Ba3CuTa2O9 in C2/m
functional: r2SCAN
closest Ta–O contact distance: 1.91 angstrom
closest Cu–O contact distance: 1.96 angstrom
closest Ba–O contact distance: 2.84 angstrom

Rh2Pd3Pt2 in C2/m
functional: r2SCAN
number of electrons in occupied 4d states per Rh atom: 8.1
mean energy of the filled rhodium 4d states measured from the Fermi level: -2.65 eV
number of electrons in occupied 4d states per Pd atom: 9.2
mean energy of the filled palladium 4d states measured from the Fermi level: -2.86 eV
number of electrons in occupied 5d states per Pt atom: 8.9
mean energy of the filled platinum 5d states measured from the Fermi level: -3.46 eV

CrRh in C2/m
functional: r2SCAN
cell volume per atom: 13.6 Å^3/atom

MgIn5Sn4 in P4/mmm
functional: r2SCAN
number of electrons in occupied 5s states per In atom: 1.4
mean energy of the filled indium 5s states measured from the Fermi level: -4.65 eV
number of electrons in occupied 5p states per In atom: 1.9
mean energy of the filled indium 5p states measured from the Fermi level: -3.73 eV
number of electrons in occupied 5s states per Sn atom: 1.6
mean energy of the filled tin 5s states measured from the Fermi level: -6.55 eV